First-principles data

Formula & Symmetry & Functional & Cell volume per atom [Å³/atom] \\
\hline
SrTlF4 & P4/mmm, No. 123 & DFT (PBE) & 16.8 \\
NiBa3O5 & I4/mcm, No. 140 & r2SCAN+rVV10 & 16.7 \\